| compound | space group | case | theory | remark | electron affinity [eV] |
|---|---|---|---|---|---|
| La2FeAlO6 | I4/m | (100) surface plane, 8.1-Å-thick slab | HSE | not the ground state | 3.15 |